DFT results

DFT (r2SCAN) predicts that amorphous In46Zn26Sn23W5 oxide (remark: a learned potential made the glass) has a static dielectric constant of 14.8.
DFT (r2SCAN) predicts that amorphous Ge20Sb5S48Te27 (remark: a learned potential made the glass) has a static dielectric constant of 13.1.
DFT (r2SCAN) predicts that Si$_{50}$C$_{10}$N$_{31}$H$_9$ glass (ρ = 2.604 g/cm³) (remark: a learned potential made the glass) has a static dielectric constant of 10.7.
DFT (r2SCAN) gives 78SiO$_2$·12.8B$_2$O$_3$·9.1P$_2$O$_5$ glass (remark: a learned potential made the glass) a static dielectric constant of 3.84.
DFT (r2SCAN) predicts that Si$_{14}$C$_{30}$O$_6$H$_{50}$ glass (ρ = 2.098 g/cm³) (remark: a learned potential made the glass) has a static dielectric constant of 5.24.
DFT (r2SCAN) predicts that amorphous Si66Ti25Sr9 oxide (remark: a learned potential made the glass) has a static dielectric constant of 6.97.
DFT (r2SCAN) gives 66.7SiO$_2$·19.3K$_2$O·14P$_2$O$_5$ glass (remark: a learned potential made the glass) a static dielectric constant of 5.28.
DFT (r2SCAN) gives Si$_{17}$C$_{27}$O$_{10}$H$_{46}$ glass (ρ = 2.289 g/cm³) (remark: a learned potential made the glass) a static dielectric constant of 5.49.